LaLu2TaO7 (Cmcm) (+1.5% isotropic strain within the (001) plane) was studied in SCAN+rVV10, where its lowest photon energy hν with α ≥ 10 μm⁻¹ equals 4.641 eV, its reflectance at 589 nm equals 13.84 %, its refractive index n (λ = 589 nm) equals 2.185, its 589 nm extinction coefficient equals 0.000, its refractive index n (λ = 193 nm) equals 2.405 and its 193 nm extinction coefficient equals 0.933.

BiSF (P3m1) was studied in r2SCANh, where its lowest photon energy hν with α ≥ 10 μm⁻¹ equals 3.243 eV, its reflectance at 589 nm equals 24.47 %, its refractive index n (λ = 589 nm) equals 2.958, its 589 nm extinction coefficient equals 0.003, its refractive index n (λ = 193 nm) equals 2.143 and its 193 nm extinction coefficient equals 2.318.